Computed values

rev-vdW-DF2 gives the CaLa<sub>2</sub>Zn (110) surface (P4mm) (10.3 Å slab) a density of states within about 0.2 eV of the Fermi level of 1.160 states/eV per atom.

r²SCAN gives the TaTi<sub>4</sub>C<sub>5</sub> (001) surface (I4/m) (4.3 Å slab) a density of states within about 0.2 eV of the Fermi level of 0.317 states/eV per atom.

HSE gives YMn2PN (Cmcm) a density of states within about 0.2 eV of the Fermi level of 0.275 states/eV per atom, a spin polarisation near the Fermi level of 11.72 % and a largest spin moment on one atom of 3.247 μB.

DFT-LDA predicts that the AgCu<sub>3</sub>Al<sub>3</sub> (11-20) surface (R3m) (4.1 Å slab) (remark: doubtful: the cells may differ in a second way, such as a distortion that only some of them made, so their differences needn't come from the stated change) has a density of states within about 0.2 eV of the Fermi level of 0.331 states/eV per atom.

TASK gives Ba2ZnIn (Fm-3m) a density of states within about 0.2 eV of the Fermi level of 0.779 states/eV per atom and a mean Fermi velocity of 4.791 10⁵ m/s.

GGA-PBEsol predicts that VPt<sub>4</sub> (I4/m) has a density of states within about 0.2 eV of the Fermi level of 1.211 states/eV per atom.

r²SCAN predicts that the ZrIrNiAl (110) surface (F-43m) (4.4 Å slab) has a density of states within about 0.2 eV of the Fermi level of 0.786 states/eV per atom.

GGA-PBEsol gives ScMnPt<sub>2</sub> (I4/mmm) a density of states within about 0.2 eV of the Fermi level of 0.496 states/eV per atom, a mean Fermi velocity of 4.344 10⁵ m/s, a spin polarisation near the Fermi level of -46.22 %, a shear modulus (Hill average) of 74.92 GPa, a Young's modulus (Hill average) of 196.2 GPa and an elastic constant C11 of 232.3 GPa.

GGA-PBEsol gives the TaNbC<sub>2</sub> (11-20) surface (R3m) (4.6 Å slab) a density of states within about 0.2 eV of the Fermi level of 0.490 states/eV per atom.

r²SCAN predicts that Zr<sub>2</sub>Ni<sub>4</sub>InGa (P-3m1) has a density of states within about 0.2 eV of the Fermi level of 0.606 states/eV per atom.

TM gives the (110) surface of ScAuAg (I4mm) (5.0 Å film) a density of states within about 0.2 eV of the Fermi level of 0.907 states/eV per atom.

HSE predicts that a (100)-oriented film of BaZn<sub>2</sub>InSn (slab thickness of about 9 Å, surface indexed in the ordered cell) (remark: doubtful) has a density of states within about 0.2 eV of the Fermi level of 0.317 states/eV per atom.

vdW-DF-cx gives LuNiAl<sub>2</sub> (Cmcm) a density of states within about 0.2 eV of the Fermi level of 0.417 states/eV per atom.

r²SCAN predicts that Co3CuAl2 (P4mm) has a density of states within about 0.2 eV of the Fermi level of 0.682 states/eV per atom, a spin polarisation near the Fermi level of -46.79 % and a largest spin moment on one atom of 1.737 μB.

HSE predicts that the (100) surface of Zr4CoPt (I422) (9.7 Å film) has a density of states within about 0.2 eV of the Fermi level of 0.759 states/eV per atom.

GGA-PBEsol gives the (010) surface of IrCuB (Fdd2) (9.9 Å film) a density of states within about 0.2 eV of the Fermi level of 0.291 states/eV per atom.

HSE06+D3(BJ) gives Pt<sub>3</sub>TeSe<sub>5</sub> (R3) a density of states within about 0.2 eV of the Fermi level of 0.118 states/eV per atom.

r2SCAN+rVV10+SOC predicts that the (110) surface of Ti3MoPt (Cmcm) (8.5 Å film) has a density of states within about 0.2 eV of the Fermi level of 0.881 states/eV per atom.

HSE predicts that Zr<sub>5</sub>C<sub>4</sub> (R-3m) has a density of states within about 0.2 eV of the Fermi level of 0.346 states/eV per atom.

r²SCAN predicts that the Zn<sub>2</sub>In<sub>3</sub> (100) surface (P4/mbm) (10.8 Å slab) (remark: doubtful) has a density of states within about 0.2 eV of the Fermi level of 0.449 states/eV per atom.

rev-vdW-DF2 gives the LaPtPdIn (11-20) surface (R3m) (4.6 Å slab) (remark: doubtful) a density of states within about 0.2 eV of the Fermi level of 0.422 states/eV per atom.

GGA-PBEsol predicts that TaNb<sub>4</sub>CN<sub>4</sub> (I4mm) has a density of states within about 0.2 eV of the Fermi level of 0.419 states/eV per atom, a shear modulus (Hill average) of 158.4 GPa, a Young's modulus (Hill average) of 409.1 GPa, an elastic constant C11 of 552.2 GPa, an elastic constant C12 of 335.0 GPa and an elastic constant C13 of 137.3 GPa.

DFT-LDA predicts that an atomically thin sheet of ZrSnS<sub>2</sub>Te<sub>2</sub> (Pm) (1-layer-thick film) has a density of states within about 0.2 eV of the Fermi level of 0.250 states/eV per atom.

v2-sregTM predicts that CoSn (P63/mmc) has a density of states within about 0.2 eV of the Fermi level of 0.884 states/eV per atom and a mean Fermi velocity of 3.324 10⁵ m/s.